Simulation summary

When Ag4(AsO4)Cl (P21) (gap: HSE06, wavelength: 589, thickness: 500) is calculated with an independent-particle absorption spectrum (r2SCAN+rVV10, shifted to HSE06's gap), the calculated absorption onset offset E_onset − Eg is 0.32 eV, the polarization-dependent absorption edge shift is 0.14 eV, the α at λ = 589 nm is 1.79 per μm, the maximum theoretical power conversion efficiency (PCE) of a solar absorber layer 500 nm thick is 19.3 %, the RI at 589 nm is 2.34 and the optical anisotropy Δn (589 nm) is 0.134.

When BaFe2O6 (P-31m) is calculated with r2SCAN+U, the crystallographic density Dx is 4.73 g/cc and the E_hull (compound itself excluded from the hull) is 87 meV/atom.

When LiCaBO3 (P-6) is calculated with r²SCAN, the crystallographic density Dx is 2.60 g/cc, the E_hull (compound itself excluded from the hull) is 37 meV/atom and the cohesive energy is 5.90 eV/atom.

We ran GGA-PBE on Tb₂PtAuZn₂ (Pmc2₁, No. 26) and found that its formation energy from the elements is -0.83 eV/atom.